Calculated properties

Within PBE0-D3(BJ)//ωB97X-D3(BJ), the gas-phase dissociation Si(OMe)2(OtBu) → Si(OMe)2 + OtBu (remark: not checked against measurements) is found to have a bond cleavage energy at 0 K of 2.87 eV.

Within PBE0-D3(BJ)//ωB97X-D3(BJ), vapor-phase Hf(SiH₃)Cl₃ splitting into neutral HfCl₃ and SiH₃ fragments (remark: not checked against measurements) is found to have a bond cleavage energy at 0 K of 2.61 eV.

the gas-phase dissociation SbH2Me → SbH2 + CH3 was studied in ωB97M-V//ωB97X-D3(BJ) (remark: not checked against measurements), where its bond cleavage energy at 0 K equals 2.38 eV.

the gas-phase dissociation GaMe2Et → GaMe2 + C2H5 was studied in B2GP-PLYP-D3(BJ)//ωB97X-D3(BJ) (remark: not checked against measurements), where its bond cleavage energy at 0 K equals 2.98 eV.

Within ωB97M-V//ωB97X-D3(BJ), the gas-phase dissociation In(dmp) → In + dmp (dmp: 3-dimethylaminopropyl) (remark: not checked against measurements) is found to have a bond cleavage energy at 0 K of 2.46 eV.

Within r²SCAN-D4//ωB97X-D3(BJ), the gas-phase bond fission of HfCl(NH₂)₃ yielding Hf(NH₂)₃ + Cl (remark: not checked against measurements) is found to have a bond cleavage energy at 0 K of 5.47 eV.

the gas-phase dissociation ZnEt(CF3) → Zn(CF3) + C2H5 was studied in r²SCAN-D4//ωB97X-D3(BJ) (remark: not checked against measurements), where its bond cleavage energy at 0 K equals 2.65 eV.

Within r²SCAN-D4//ωB97X-D3(BJ), the gas-phase dissociation C6F14 → n-C3F7 + n-C3F7 (parent molecule: perfluorohexane) (remark: not checked against measurements) is found to have a bond cleavage energy at 0 K of 3.25 eV.

Within ωB97M-V//ωB97X-D3(BJ), the gas-phase dissociation Mo(iPr)Cl5 → Mo(iPr)Cl4 + Cl (remark: not checked against measurements) is found to have a bond cleavage energy at 0 K of 1.36 eV.

Within B2GP-PLYP-D3(BJ)//ωB97X-D3(BJ), the gas-phase bond fission of CoHF₂ yielding CoHF + F (remark: not checked against measurements; spin-contaminated) is found to have a bond cleavage energy at 0 K of 3.33 eV.

the gas-phase dissociation i-C3F7CN → i-C3F7 + CN (parent molecule: heptafluoroisobutyronitrile) was studied in PBE0-D3(BJ)//ωB97X-D3(BJ) (remark: not checked against measurements), where its bond cleavage energy at 0 K equals 4.68 eV.

the gas-phase bond fission of RhF₂Cl yielding RhFCl + F was studied in ωB97M-V//ωB97X-D3(BJ) (remark: not checked against measurements), where its bond cleavage energy at 0 K equals 2.74 eV.

the gas-phase bond fission of SiFBr₂ yielding SiBr₂ + F was studied in r²SCAN-D4//ωB97X-D3(BJ) (remark: not checked against measurements), where its bond cleavage energy at 0 K equals 4.87 eV.

the gas-phase dissociation MoCl5(NMe3) → MoCl5 + NMe3 was studied in ωB97M-V//ωB97X-D3(BJ) (remark: not checked against measurements), where its bond cleavage energy at 0 K equals 0.89 eV.

the gas-phase fragmentation of Si(NSi₂H₆) into atomic silicon and NSi₂H₆ was studied in r²SCAN-D4//ωB97X-D3(BJ) (remark: not checked against measurements), where its bond cleavage energy at 0 K equals 4.34 eV.

the gas-phase dissociation AlH2(NEtMe) → AlH2 + NEtMe was studied in PBE0-D3(BJ)//ωB97X-D3(BJ) (remark: not checked against measurements), where its bond cleavage energy at 0 K equals 3.80 eV.

Within PBE0-D3(BJ)//ωB97X-D3(BJ), the gas-phase fragmentation of In(NCO) into atomic indium and NCO (remark: not checked against measurements) is found to have a bond cleavage energy at 0 K of 4.12 eV.

Within r²SCAN-D4//ωB97X-D3(BJ), the gas-phase dissociation InMe(SH) → InMe + SH (remark: not checked against measurements) is found to have a bond cleavage energy at 0 K of 1.99 eV.

the gas-phase dissociation TiCl3(OEt) → TiCl3 + OEt was studied in B2GP-PLYP-D3(BJ)//ωB97X-D3(BJ) (remark: not checked against measurements; a structure keeps a stray imaginary mode), where its bond cleavage energy at 0 K equals 4.32 eV.

the gas-phase bond fission of RuO₂Br₂ yielding RuO₂Br + Br was studied in ωB97M-V//ωB97X-D3(BJ) (remark: not checked against measurements), where its bond cleavage energy at 0 K equals 1.76 eV.

the gas-phase dissociation ZnF(OH) → ZnF + OH was studied in CCSD(T)//ωB97X-D3(BJ) (remark: not checked against measurements), where its bond cleavage energy at 0 K equals 4.27 eV.

Within r²SCAN-D4//ωB97X-D3(BJ), the gas-phase dissociation HfCl(NMe2)2 → HfCl(NMe2) + NMe2 (remark: not checked against measurements; the spin-orbit correction may lower a closed shell slightly too much) is found to have a bond cleavage energy at 0 K of 3.95 eV.

Within B2GP-PLYP-D3(BJ)//ωB97X-D3(BJ), the gas-phase dissociation AlMe3(OH2) → AlMe2(OH2) + CH3 (remark: not checked against measurements) is found to have a bond cleavage energy at 0 K of 3.60 eV.

the gas-phase dissociation Ru(C2H4)(CO) → Ru(C2H4) + CO was studied in B2GP-PLYP-D3(BJ)//ωB97X-D3(BJ) (remark: not checked against measurements; a ground state's spin is unsure), where its bond cleavage energy at 0 K equals 2.33 eV.